## Sc₃Co₈Al (No. 160)
r²SCAN results
mean atomic volume: 13.3 Å^3/atom

## (HCl)(Cl2) (P-1)
r2SCAN+rVV10 results
mean atomic volume: 22.1 Å^3/atom

## NaPbZnCl5 (C2/c)
r2SCAN+rVV10 results
mean atomic volume: 25.6 Å^3/atom

## Rb2CdU2Te6 (C2/m)
r2SCAN+rVV10 results
mean atomic volume: 39.4 Å^3/atom

## BaCeI₂Br₂ (No. 15)
r2SCAN+U results
mean atomic volume: 38.4 Å^3/atom

## Cs₃Er₂NpS₆ (No. 12)
r2SCAN+rVV10 results
mean atomic volume: 28.8 Å^3/atom

## L21 Rh₂MnSb
r²SCAN results
mean atomic volume: 15.5 Å^3/atom

## Ca₅AgZn₄ (No. 123)
r²SCAN results
mean atomic volume: 24.5 Å^3/atom